Calculated properties

At the HSE06 + spin-orbit coupling level, positive charge carriers (holes) in RuTe2 (space group Pa-3, no. 205) shows a S (600 K, doping 1e+18 cm⁻³) of 702 uV/K, a S (600 K, doping 1e+19 cm⁻³) of 554 uV/K, a S (600 K, doping 1e+20 cm⁻³) of 358 uV/K and a S (600 K, doping 1e+21 cm⁻³) of 172 uV/K.
According to r²SCAN + spin-orbit coupling, positive charge carriers (holes) in ThPSe (space group P4/nmm, no. 129) (remark: The undoped crystal's own electrons and holes change the coefficient by 10 μV/K or more up to 10²¹ per cm³ at 300 K, up to 10²¹ at 600 K and up to 10²¹ at 900 K, and the second set's often at heavier doping and lower temperature too. Those values hang on the overlap, and on giving electrons and holes the same relaxation time. r2SCAN can close a real gap) has a S (600 K, doping 1e+18 cm⁻³) of 1 uV/K, a S (600 K, doping 1e+19 cm⁻³) of 1 uV/K, a S (600 K, doping 1e+20 cm⁻³) of 1 uV/K and a S (600 K, doping 1e+21 cm⁻³) of 3 uV/K.
At the HSE06 + spin-orbit coupling level, free carriers (electrons) in β-LaSc3(BO3)4 (space group R32, no. 155) (remark: The electrons are so heavy that they may hop rather than move in bands, which the calculation assumes) shows a S (600 K, doping 1e+18 cm⁻³) of -821 uV/K, a S (600 K, doping 1e+19 cm⁻³) of -623 uV/K, a S (600 K, doping 1e+20 cm⁻³) of -424 uV/K and a S (600 K, doping 1e+21 cm⁻³) of -225 uV/K.
According to HSE06 + spin-orbit coupling, holes in Ta2PdSe2S4 (space group C2/m) has a S (600 K, doping 1e+20 cm⁻³) of -1 uV/K and a S (600 K, doping 1e+21 cm⁻³) of 12 uV/K.
At the r²SCAN + spin-orbit coupling level, electrons in LiYSiO4 (space group P21/c) shows a S (600 K, doping 1e+21 cm⁻³) of -32 uV/K.
According to r²SCAN + spin-orbit coupling, electrons in HfSiTe (space group P4/nmm) (remark: The undoped crystal's own electrons and holes change the coefficient by 10 μV/K or more up to 10²¹ per cm³ at 300 K, up to 10²¹ at 600 K and up to 10²¹ at 900 K, and the second set's often at heavier doping and lower temperature too. Those values hang on the overlap, and on giving electrons and holes the same relaxation time. r2SCAN can close a real gap. HSE06 gives these bands no gap) has a S (600 K, doping 1e+18 cm⁻³) of -4 uV/K and a S (600 K, doping 1e+19 cm⁻³) of -4 uV/K.
At the HSE06 + spin-orbit coupling level, positive charge carriers (holes) in LuNbO4 (space group P2/c, no. 13) shows a S (600 K, doping 1e+18 cm⁻³) of 712 uV/K, a S (600 K, doping 1e+19 cm⁻³) of 514 uV/K, a S (600 K, doping 1e+20 cm⁻³) of 321 uV/K and a S (600 K, doping 1e+21 cm⁻³) of 166 uV/K.
According to r²SCAN + spin-orbit coupling, positive charge carriers (holes) in TiSe5 (space group Cmcm, no. 63) (remark: The undoped crystal's own electrons and holes change the coefficient by 10 μV/K or more up to 10¹⁹ per cm³ at 300 K, up to 10¹⁹ at 600 K and up to 10²⁰ at 900 K, and the second set's often at heavier doping and lower temperature too. Those values, of which some even have their sign reversed, hang on the gap, and on giving electrons and holes the same relaxation time. r2SCAN usually makes a gap too narrow) has a S (600 K, doping 1e+18 cm⁻³) of -5 uV/K.
At the HSE06 + spin-orbit coupling level, free carriers (electrons) in CsCl-type CsAu (space group Pm-3m, no. 221) shows a S (600 K, doping 1e+21 cm⁻³) of -45 uV/K.
According to HSE06 + spin-orbit coupling, positive charge carriers (holes) in CdC2H3PO3·H2O (space group Pmn2_1, no. 31) has a S (600 K, doping 1e+18 cm⁻³) of 699 uV/K, a S (600 K, doping 1e+19 cm⁻³) of 500 uV/K, a S (600 K, doping 1e+20 cm⁻³) of 303 uV/K and a S (600 K, doping 1e+21 cm⁻³) of 113 uV/K.
At the r²SCAN + spin-orbit coupling level, free carriers (electrons) in Pb5Zr4TiO15 (space group Cm, no. 8) shows a S (600 K, doping 1e+18 cm⁻³) of -617 uV/K, a S (600 K, doping 1e+19 cm⁻³) of -420 uV/K, a S (600 K, doping 1e+20 cm⁻³) of -232 uV/K and a S (600 K, doping 1e+21 cm⁻³) of -82 uV/K.
At the HSE06 + spin-orbit coupling level, positive charge carriers (holes) in Rb2KInF6 (space group Fm-3m, no. 225) shows a S (600 K, doping 1e+18 cm⁻³) of 844 uV/K, a S (600 K, doping 1e+19 cm⁻³) of 646 uV/K, a S (600 K, doping 1e+20 cm⁻³) of 447 uV/K and a S (600 K, doping 1e+21 cm⁻³) of 247 uV/K.
According to r²SCAN + spin-orbit coupling, free carriers (electrons) in MgZn4S5 (space group P3m1, no. 156) has a S (600 K, doping 1e+18 cm⁻³) of -380 uV/K, a S (600 K, doping 1e+19 cm⁻³) of -191 uV/K and a S (600 K, doping 1e+20 cm⁻³) of -66 uV/K.
According to HSE06 + spin-orbit coupling, positive charge carriers (holes) in CaPtP (space group Pmc2_1, no. 26) has a S (600 K, doping 1e+19 cm⁻³) of -2 uV/K.
According to r²SCAN + spin-orbit coupling, free carriers (electrons) in Ge3As2Se6 (space group R-3m, no. 166) (remark: The undoped crystal's own electrons and holes change the coefficient by 10 μV/K or more up to 10¹⁹ per cm³ at 600 K and up to 10²⁰ at 900 K, and the second set's often at heavier doping and lower temperature too. Those values, of which some even have their sign reversed, hang on the gap, and on giving electrons and holes the same relaxation time. r2SCAN usually makes a gap too narrow. HSE06 gives these bands a gap of 0.54 eV) has a S (600 K, doping 1e+21 cm⁻³) of -98 uV/K.
According to r²SCAN + spin-orbit coupling, electrons in Na6Ge2S7 (space group C2/c) has a S (600 K, doping 1e+21 cm⁻³) of -14 uV/K.